Simulation summary

cubic gallium(III) antimonide (GaSb) in F-43m, cubic, in tension along [111], other stresses relaxed by DFT (PBEsol) (remark: not checked against measurements; in r2SCAN an instability sets in before the peak) => engineering strain at the peak of the tensile stress–strain curve 17.5 %
cubic cadmium(II) selenide (CdSe) in F-43m, cubic, in tension along [110], other stresses relaxed by RPBE (remark: not checked against measurements) => engineering strain at the peak of the tensile stress–strain curve 27.5 %
cubic carborundum (SiC) in F-43m, cubic, in tension along [211], other stresses relaxed by DFT (PBEsol) (remark: not checked against measurements) => engineering strain at the peak of the tensile stress–strain curve 17.5 %